Simulation summary

[HSE06] monoclinic zirconium oxide (P21/c), Ge(Zr)-Ge(Zr), charge +1, spin 1/2, about Ci symmetry, nucleus: O with 1 Ge at 1.85 Å and 2 Zr at 2.26 to 2.73 Å, with the most spin, mean of 2 alike: isotropic ¹⁷O hyperfine coupling a = -92.7 MHz, axial ¹⁷O hyperfine coupling b (A∥ = a + 2b) = -78.5 MHz, quadrupole coupling eQVzz/h of ¹⁷O = 7.36 MHz, field-gradient asymmetry η = 0.41, net spin on the atom (in its Voronoi cell) = 0.487 electrons, net s spin on the atom (in its PAW sphere) = 0.014 electrons
[ωB97M-V/SMD//B3LYP-D4] the aqueous cleavage of the Ge-H bond of GeH3-H by OH⁻ with N(CH3)4⁺, 3 further explicit waters, etchant at 1 mol/L, its parts already together, associative path (remark: this method missed its lab check; rough, as its top isn't a saddle; ωB97M-V's barriers for Ge and SiGe are far above those from measured etch rates): gas-phase electronic part of the Gibbs energy barrier at 25 °C = 31.1 kJ/mol, continuum solvation part of the Gibbs energy barrier at 25 °C = 43.3 kJ/mol, zero-point part of the Gibbs energy barrier at 25 °C = -1.8 kJ/mol, thermal enthalpy part of the Gibbs energy barrier at 25 °C = 0.9 kJ/mol, entropic (-TΔS) part of the Gibbs energy barrier at 25 °C = 38.9 kJ/mol
[PBEsol] 3-atom Ta cluster on β-Si3N4(10-10) with 4.5 NH2 and 4.5 NH per nm², lowest form found, unreacted with the surface (remark: the same calculation in r2SCAN+rVV10 missed its lab check; may include a change of the surface itself; rests on an intact structure that is metastable against reacting with the surface; the flat form isn't level): energy to detach one atom as an isolated adatom = 5.40 eV
[ωB97M-V//ωB97X-D3(BJ)] the gas-phase dissociation NiPr2⁺ (rearranged) → NiPr⁺ (rearranged) + iPr, parent molecule: diisopropylaminyl radical (remark: not checked against measurements): dissociation energy at 0 K = 4.86 eV
[r2SCAN on HSE06 geometries] zinc-blende InP (F-43m), Si on In's site next to a vacancy of In, charge -1, spin 1/2, about C1 symmetry, nucleus: P with 3 In at 2.55 to 2.56 Å, with the most spin (remark: the isotropic part lacks core polarization): isotropic ³¹P hyperfine coupling a = 406 MHz, axial ³¹P hyperfine coupling b (A∥ = a + 2b) = 221 MHz
[r²SCAN] amorphous gallium zinc oxide with an atomic Ga:Zn ratio of 1:5, O atom (bonded to 4 Zn at 1.96 to 2.03 Å) (the higher in coupling of 2 such), defect-free, quenched sample 3 (remark: such values missed their lab check; a learned potential made the glass): quadrupole coupling C_Q of ¹⁷O = 2.71 MHz, field-gradient asymmetry η = 0.80
[PBEsol] polar orthorhombic (Pca21) Hf0.5Zr0.5O2 with Pr on 6.25% of the cation sites and compensating vacancies on 1.56% of the O sites, stress-free, one quasi-random Hf15Zr15Pr2O63 cell, uniform polarization reversal through the tetragonal structure (remark: not checked against measurements; the tetragonal structure is distorted): switching barrier = 47.2 meV per formula unit, energy of the reversed state relative to the start, with the dopants left in place = 32.2 meV per formula unit, spontaneous polarization (half the charge switched along c) = 48.3 μC/cm²
[HSE06 on r2SCAN geometries] AlAs (F-43m) with Be on 6.25% of the Al sites (1.4×10²¹ cm⁻³), periodic array of neutral dopants, at the undoped r2SCAN lattice, no spin-orbit coupling (remark: not checked against measurements): band velocity relative to the undoped band's (corrected for the array's band folding, at the Fermi surface) = 1.02, spectral weight kept by the unfolded band (at the Fermi surface) = 95 %, share of the band on Be (at the Fermi surface) = 2.2 %, share of the band on the replaced atom before doping (at the Fermi surface) = 1.1 %
[HISS] SiO2 on Si0.75Ge0.25(001) strained to Si, Si dangling bond (backed by two Si and one Ge, a centre of the Pb family) with P in place of the Si near the interface, 0.9 Å into the Si0.75Ge0.25 from interface 1 (remark: one site in one model; shallow levels aren't counted): stable charge across the gap of Si0.75Ge0.25 = 0.00 e
[PBEsol ΔSCF on r2SCAN+rVV10 geometries] (0001)-oriented α-Al2O3 with its surface hydroxylated to 15.3 bridging OH per nm², N atom (in NH; bonded to H, and to O of the surface; donating an H bond to O) of reacted atomic N (turned into NH (with H from the slab, on O)), coverage 0.73 per nm² (remark: its lab check passed, but had no case like this; other products may be lower; less sure, as electrons probably drifted into a level that the hole pulls down; about the mean of a spin-split line): core-level N 1s binding energy (from the vacuum level of the adsorbate-free surface, calibrated to one measured line) = 403.54 eV
[LDA] a bilayer of ZrSSe (Se-Zr-S from the bottom) on SnS2 in AbC AcB stacking, sites lettered from the bottom, anions in capitals, strained to a common lattice (remark: not checked against measurements): valence band maximum relative to the vacuum above = -5.835 eV, conduction band minimum relative to the vacuum above = -5.499 eV
[rev-vdW-DF2] parallel bilayer of GaSe-type AlTe midway between AbbA BccB and AbbA CaaC stacking, sites lettered from the bottom, anions in capitals (remark: not checked against measurements; sensitive to the choice of valence shells): energy relative to AbbA BccB stacking = 18.56 meV per unit cell, interlayer spacing between the facing atomic planes = 3.614 Å